First-principles data

HSE12s gives hexagonal MnRuP (space group P6̄2m, No. 189) (remark: not the ground state) a calculated Eg of 0.00 eV.